cation-codoped polar orthorhombic ZrO2 containing Sc (12.5% of cation sites) and Nb (12.5% of cation sites), σ = 0, Zr24Sc4Nb4O64 SQS (one configuration), monodomain, direction 1 = longest axis, direction 3 = +P defined from the fluorite structure by LDA (remark: not checked against measurements) => piezoelectric constant d33 -3.2 pm/V, piezoelectric constant d31 -2.0 pm/V, piezoelectric constant d32 -2.9 pm/V, piezoelectric constant d15 -3.0 pm/V, piezoelectric constant d24 9.5 pm/V, piezoelectric constant d33,f of a clamped film (along c) -4.81 pm/V
wurtzite GaN co-doped with Ca (25% of cation sites) and Ti (25% of cation sites), zero external stress, random alloy modelled by one Ga24Ca12Ti12N48 SQS, no domain walls by HSE06 (remark: the same calculation in r2SCAN+rVV10 missed its lab check) => piezoelectric constant d33 12.5 pm/V, piezoelectric constant d31 -5.0 pm/V, piezoelectric constant d15 -3.4 pm/V, piezoelectric constant d33,f of a clamped film (along c) 7.00 pm/V
Pca2₁ ZrO2 with 3.12% Cd on cation sites, compensated by vacancies on 1.56% of O sites, σ = 0, Zr31CdO63 SQS (one configuration), monodomain, direction 1 = longest axis, direction 3 = +P defined from the fluorite structure by LDA (remark: not checked against measurements) => piezoelectric constant d33 -3.1 pm/V, piezoelectric constant d31 0.0 pm/V, piezoelectric constant d32 -3.4 pm/V, piezoelectric constant d15 -1.3 pm/V, piezoelectric constant d24 9.2 pm/V, piezoelectric constant d33,f of a clamped film (along c) -4.33 pm/V
polar orthorhombic (Pca21) Hf0.5Zr0.5O2 with Ce on 6.25% of the cation sites, stress-free, one quasi-random Hf15Zr15Ce2O64 cell, single domain, axis 1 the long one and 3 along the polarization as counted from fluorite by r2SCAN+rVV10 (remark: not checked against measurements) => piezoelectric constant d33 -2.7 pm/V, piezoelectric constant d31 -2.3 pm/V, piezoelectric constant d32 -2.5 pm/V, piezoelectric constant d15 -2.3 pm/V, piezoelectric constant d24 7.6 pm/V, piezoelectric constant d33,f of a clamped film (along c) -4.28 pm/V